| crystal | case | theory | remark | result |
|---|---|---|---|---|
| Se-for-N substitution at a threefold N bonded to two Si and one Ga, close to the interface between Si3N4 and the polar faces of Al0.25Ga0.75N | 1.3 Å deep in a-Si3N4 beyond interface no. 1 (metal-polar Al0.25Ga0.75N(0001)) | DFT (r2SCAN) | one site in one model; one charge is only metastable; the glass itself may hold the carrier; the defect moves or rebonds away from this site; the same calculation in HSE06 missed its lab check | ε(+2/+1) − E_VBM, Al0.25Ga0.75N 0.70 eV; ε(+2/0) − E_VBM, Al0.25Ga0.75N 0.72 eV |
| N on O's site near the interface of Al2O3 on Al0.25Ga0.75N(0001) | 4.7 Å into the amorphous Al2O3 from interface 1, the Ga face, (0001), of Al0.25Ga0.75N against Al2O3, at a site bonded to 3 Al | hybrid DFT (HSE06) | one site in one model; includes a wider rearrangement of the stack; this method missed its lab check | ε(+2/0) − E_VBM, Al0.25Ga0.75N 1.08 eV; EC − Et (+2/0, Al0.25Ga0.75N) 2.63 eV; (+2/0) charge transition level above the a-Al2O3 VBM 1.68 eV; (+2/0) charge transition level below the CBM of amorphous Al2O3 3.75 eV |
| O vacancy near the interface of SiO2 deposited on the polar faces of Al0.25Ga0.75N | 1.8 Å into a-SiO2 from interface 2, N-face Al0.25Ga0.75N(000-1)/a-SiO2, site bonded to 1 Ga and 1 Si | TASK | one site in one model; the defect moves or rebonds away from this site; not converged with the cell's size; the same calculation in HSE06 missed its lab check | ε(+2/0) − E_VBM, Al0.25Ga0.75N 1.78 eV |